Simulation summary

formula  space group  method  remark  mixing energy relative to Sr$_{5}$Sb$_{3}$O$_{12}$ and Sr$_{5}$P$_{3}$O$_{12}$ in the P-1 structure [meV atom⁻¹]
Sr$_{5}$Sb$_{2}$PO$_{12}$  P-1  DFT-PBEsol  doubtful: the cell and its end members may not have kept one structure  79.41